According to r²SCAN+rVV10 with HSE06 band edges, N on Te's site in CaLaAgTe3 (P21/m) (site 2e at 0.58 0.25 0.34, in the growth that favours it most) (remark: further charges may be stable) has a ΔH<sub>f</sub> (E<sub>F</sub> = E<sub>VBM</sub> + E<sub>g</sub>/2) of 3.11 eV. At the r²SCAN+rVV10 with HSE06 band edges level, the Mg<sub>In</sub> defect in InMg<sub>2</sub>AgSe<sub>4</sub> (I-42m) (growth conditions most conducive to defect formation) (remark: further charges may be stable) shows a ΔH<sub>f</sub> (E<sub>F</sub> = E<sub>VBM</sub> + E<sub>g</sub>/2) of 0.53 eV. At the r²SCAN+rVV10 with HSE06 band edges level, the La<sub>Y</sub> defect in YLaTe<sub>3</sub> (Cmcm) (growth conditions most conducive to defect formation) shows a ΔH<sub>f</sub> (E<sub>F</sub> = E<sub>VBM</sub> + E<sub>g</sub>/2) of 0.48 eV. According to r²SCAN with HSE06 band edges, the Ta<sub>Ti</sub> defect in KTP-type RbTiO<sub>5</sub>P (under growth conditions most conducive to the defect, on the 4a site at (0.13, 0.5, 0.57)) (remark: further charges may be stable; Its formation energy is below zero at every Fermi level, so either the crystal takes up this defect in bulk, or a competing phase that would limit it isn't listed) has a ΔH<sub>f</sub> (E<sub>F</sub> = E<sub>VBM</sub> + E<sub>g</sub>/2) of -1.68 eV. At the r²SCAN+rVV10 with HSE06 band edges level, the Sb<sub>Se</sub> defect in 3R-GaSe (under growth conditions most conducive to the defect, on the 3a site at (0, 0, 0.29)) shows a ΔH<sub>f</sub> (E<sub>F</sub> = E<sub>VBM</sub> + E<sub>g</sub>/2) of 0.67 eV. According to r²SCAN+rVV10 with HSE06 band edges, the Fe<sub>Ge</sub> defect in BaGeSiS<sub>4</sub> (P2<sub>1</sub>/m) (growth conditions most conducive to defect formation) has a ΔH<sub>f</sub> (E<sub>F</sub> = E<sub>VBM</sub> + E<sub>g</sub>/2) of 0.81 eV. According to r²SCAN with HSE06 band edges, the V<sub>Sn</sub> defect in SnIn<sub>2</sub>ZnP<sub>4</sub> (I-42m) (growth conditions most conducive to defect formation) has a ΔH<sub>f</sub> (E<sub>F</sub> = E<sub>VBM</sub> + E<sub>g</sub>/2) of 2.29 eV. According to r²SCAN with HSE06 band edges, the C<sub>As</sub> defect in chalcopyrite ZnSiAs<sub>2</sub> (growth conditions most conducive to defect formation) has a ΔH<sub>f</sub> (E<sub>F</sub> = E<sub>VBM</sub> + E<sub>g</sub>/2) of 1.60 eV. According to r²SCAN with HSE06 band edges, the In<sub>Ga</sub> defect in ordered In<sub>0.125</sub>Ga<sub>0.875</sub>As (F-43m) (4b lattice site, (x, y, z) = (0.5, 0.5, 0.5), growth limit where this defect forms most easily) has a ΔH<sub>f</sub> (E<sub>F</sub> = E<sub>VBM</sub> + E<sub>g</sub>/2) of 0.04 eV. At the r²SCAN+rVV10 with HSE06 band edges level, the Te<sub>Sb</sub> defect in příbramite (CuSbSe<sub>2</sub>) (Pnma) (growth conditions most conducive to defect formation) shows a ΔH<sub>f</sub> (E<sub>F</sub> = E<sub>VBM</sub> + E<sub>g</sub>/2) of 0.86 eV. At the r²SCAN+rVV10 with HSE06 band edges level, the Gd<sub>Ag</sub> defect in NbCu<sub>2</sub>AgSe<sub>4</sub> (P-42m) (growth conditions most conducive to defect formation) shows a ΔH<sub>f</sub> (E<sub>F</sub> = E<sub>VBM</sub> + E<sub>g</sub>/2) of 3.16 eV. According to r²SCAN+rVV10 with HSE06 band edges, the V<sub>Pd</sub> defect in PdBaS<sub>2</sub> (Cmcm) (growth conditions most conducive to defect formation) (remark: further charges may be stable) has a ΔH<sub>f</sub> (E<sub>F</sub> = E<sub>VBM</sub> + E<sub>g</sub>/2) of 1.07 eV. According to r²SCAN with HSE06 band edges, the V<sub>In</sub> defect in In<sub>6</sub>TeO<sub>12</sub> (R-3) (growth conditions most conducive to defect formation) (remark: further charges may be stable) has a ΔH<sub>f</sub> (E<sub>F</sub> = E<sub>VBM</sub> + E<sub>g</sub>/2) of 5.62 eV. At the r²SCAN+rVV10 with HSE06 band edges level, the In<sub>Sn</sub> defect in α-SnSe (growth conditions most conducive to defect formation) shows a ΔH<sub>f</sub> (E<sub>F</sub> = E<sub>VBM</sub> + E<sub>g</sub>/2) of 0.46 eV. According to r²SCAN with HSE06 band edges, the Si<sub>P</sub> defect in YP<sub>5</sub> (P2<sub>1</sub>/m) (Wyckoff position 4f (0.38, 0.59, 0.05), growth conditions most favorable for the defect) has a ΔH<sub>f</sub> (E<sub>F</sub> = E<sub>VBM</sub> + E<sub>g</sub>/2) of 1.47 eV. At the r²SCAN with HSE06 band edges level, Cd vacancy in Ba2Cu2Cd2S5 (C2/m) (in the growth that favours it most) shows a ΔH<sub>f</sub> (E<sub>F</sub> = E<sub>VBM</sub> + E<sub>g</sub>/2) of 0.63 eV.